| Formula | Symmetry | System | Functional | Result | lab value |
|---|---|---|---|---|---|
| P3 Sc2 Y2 Zr1 | I-4m2 | - | r2SCAN+rVV10 | crystal density 4.47 g/cc; decomposition energy ΔE_d (compound minus competing phases) 158 meV atom⁻¹; E_coh 5.46 eV per atom; DOS(E_F) 0.76 per eV per atom | - |
| ScNi2SiB2 | Cmmm | - | r²SCAN | crystal density 5.58 g/cc; decomposition energy ΔE_d (compound minus competing phases) 275 meV atom⁻¹; E_coh 5.49 eV per atom; DOS(E_F) 0.48 per eV per atom | - |
| Hf2 N4 Ti1 | C2/m | - | r²SCAN | crystal density 9.81 g/cc; decomposition energy ΔE_d (compound minus competing phases) 55 meV atom⁻¹; E_coh 6.99 eV per atom; DOS(E_F) 0.03 per eV per atom | - |
| Al2 Hf1 Nd1 | Cmcm | - | r²SCAN | crystal density 6.76 g/cc; decomposition energy ΔE_d (compound minus competing phases) 131 meV atom⁻¹; DOS(E_F) 0.74 per eV per atom | - |
| AcBiOTeS | P4/nmm | - | vdW-DF3-opt2 | crystal density 7.54 g/cc; decomposition energy ΔE_d (compound minus competing phases) 22 meV atom⁻¹ | - |
| B2 Cu2 O6 Sr1 | I-42m | - | r2SCAN+U | crystal density 4.09 g/cc; decomposition energy ΔE_d (compound minus competing phases) 23 meV atom⁻¹ | density = 4.1 g/cm³ (tetragonal) |
| TaFe2B4 | Immm | - | r²SCAN | crystal density 9.23 g/cc; E_coh 6.45 eV per atom; DOS(E_F) 0.307 per eV per atom | - |
| C1 Cu2 | P-3m1 | - | r²SCAN | crystal density 7.19 g/cc; decomposition energy ΔE_d (compound minus competing phases) 21 meV atom⁻¹; E_coh 5.11 eV per atom; DOS(E_F) 0.19 per eV per atom | - |
| Ge5 Mn6 Nb1 Si1 Ta2 Ti3 | Amm2 | - | r²SCAN | crystal density 8.12 g/cc; E_coh 4.94 eV per atom; DOS(E_F) 0.402 per eV per atom | - |
| Ge2 La2 Pt1 | I41md | NM calculation | r²SCAN | crystal density 8.32 g/cc; E_coh 5.31 eV per atom; DOS(E_F) 0.533 per eV per atom | - |
| S4 Y2 Zn1 | Pnma | - | r²SCAN | crystal density 3.67 g/cc; decomposition energy ΔE_d (compound minus competing phases) 17 meV atom⁻¹; E_coh 5.06 eV per atom | - |
| Fe1 O2 Tl1 | P21 | - | r2SCAN+rVV10 | crystal density 7.13 g/cc; decomposition energy ΔE_d (compound minus competing phases) 67 meV atom⁻¹; E_coh 4.55 eV per atom | - |